- Cs2HgS2 [I4/mmm]: PET-OMat-S (machine-learned potential) lowest optical phonon at the zone centre (negative if imaginary) 20.29 cm⁻¹
- fluorite-type PtAl2 [Fm-3m], -1.2% uniaxial strain along [001]: r²SCAN density 8.059 g/cm³, mean distance to the nearest neighbour 2.554 Å, shortest distance from Pt to its first shell of neighbours 2.554 Å, longest distance from Pt to its first shell of neighbours 2.554 Å, mean transverse strain 0.463 %; vs experiment: unstrained PtAl2 (Fm-3m): density 7.963 g/cm³ (X-ray)
- CHf3N2 [I4/mmm]: r²SCAN phonon-limited resistivity at 300 K 13.3 μΩ cm
- KNaCa2Cl2Br4 [Amm2]: optB86b-vdW volume 28.6 Å³/atom
- As2In4NP [Amm2]: LDA calculated band gap 0.00 eV
- CMo3 [Immm]: r²SCAN density 9.363 g/cm³, mean distance to the nearest neighbour 2.096 Å, lattice constant a 2.904 Å, lattice constant b 4.280 Å, lattice constant c 8.557 Å, mean distance from the Mo site to its 2 nearest neighbours 2.101 Å
- Bi3SbSe2Te4 [R3m]: HSE06+D3(BJ) calculated smallest direct gap 0.645 eV, hole mass (harmonic mean over directions) 0.099 m_e
- AlCo3Pt2 [P2/m]: TASK net moment 0.97 μB/atom
- YGaV2O8 [I-4], on the lattice of YScV2O8: HSE calculated band gap 3.23 eV
- BiCl6InK2 [R3], +1.12% shear deformation between [11-20] and [0001]: r²SCAN mean distance to the nearest neighbour 2.844 Å, shortest distance from In to its first shell of neighbours 3.058 Å, longest distance from In to its first shell of neighbours 3.198 Å
- AlAuHf [P6_3/mmc]: AM05 (remark: doubtful: it includes the strain energy of another functional's geometry) energy relative to the F-43m structure -54.34 meV/atom
- CuMoNi2 [Pmm2]: MACE-MPA-0 (machine-learned potential) lowest optical phonon at the zone centre (negative if imaginary) 74.22 cm⁻¹
- AuCaSi [P-6m2]: LDA (remark: doubtful: it relaxed to a cell whose proportions differ from the given one's by over 8%) volume 19.7 Å³/atom
- CuPd2Sn4 [R-3m], at a pressure of 2 GPa: r²SCAN volume 20.4 Å³/atom
- La3MgO [Pm-3m]: LAK volume 28.4 Å³/atom
- delta-gallium oxide: HSE lowest optical phonon at the zone centre (negative if imaginary) 145.2 cm⁻¹
- Mg2Zn4Se4STe [P1]: PET-MAD-S 1.6 (machine-learned potential) volume 24.3 Å³/atom
- CaZnAsCl [R-3m]: rVV10 energy of formation -1.38 eV/atom
- AsH2SbSr2 [Pm]: r²SCAN highest zone-centre vibration of the computed cell 1972 cm⁻¹, energy of mixing from SrAsH and SrSbH in the P21/m structure 20.33 meV/atom
- Au2Sn2Sr [I4/mmm]: MACE-MPA-0 (machine-learned potential) energy of formation -0.53 eV/atom
- BiO4Y [I4_1/amd]: r²SCAN mean electron mass 0.30 m_e
- BeCd3SeTe3 [P3m1]: HSE calculated band gap 1.43 eV
- AlAs4GaIn2 [I-42m], at the lattice parameters of In2GaAlSb4: B1WC (remark: doubtful: the k-mesh, or the interpolation on it, may be too coarse) calculated band gap 0.29 eV
- MgPb3Se5Sn [R3m]: GGA-PBEsol lowest optical phonon at the zone centre (negative if imaginary) 34.77 cm⁻¹
- OSb2Sr4 [I4mm]: SCAN volume 30.7 Å³/atom
- WMo2AlC2 [P63/mmc]: SevenNet-0 (machine-learned potential) shear modulus (Hill average) 42.40 GPa, Young's modulus (Hill average) 117.1 GPa, elastic constant C11 189.3 GPa, elastic constant C12 121.4 GPa, elastic constant C13 162.0 GPa, elastic constant C33 270.4 GPa
- ScMnNiPt [F-43m]: r²SCAN+SOC calculated band gap 0.00 eV
- Al2AsSb [P3m1]: LDA calculated band gap 0.21 eV
- Sc2TaNbGe2 [P-4m2]: GGA-PBEsol resistivity times mean free path, ρλ (along c) 11.17 10⁻¹⁶ Ω m²
- Cu3TaS4 [P-43m]: HSE energy of formation -0.64 eV/atom
- AlB2-type ZrB2 [P6/mmm], -1% biaxial strain in the (10-10) plane: HSE density of states within about 0.2 eV of the Fermi level 0.081 states/eV per atom, energy relative to the unstrained cell 4.143 meV/atom, mean in-plane stress, positive in tension -6.684 GPa
- BeCdSeTe [Pmm2]: HISS calculated smallest direct gap 2.203 eV